Calculated properties

According to r2SCAN+rVV10, C$_{34}$H$_8$Cu$_4$F$_{20}$ (space group P-1, No. 2) has a formation energy of -0.5 eV/atom.
According to r²SCAN, SrScS$_2$F (space group P4/mmm, No. 123) has a formation energy of -2.8 eV/atom.